the reaction SiBr2Cl* → SiBr2* + Cl* on Si-terminated ZrSi2(021) (axes c < a < b)
functional: r²SCAN+rVV10//rev-vdW-DF2
remark: not checked against measurements
reaction energy at infinite separation of the adsorbed species: -0.77 eV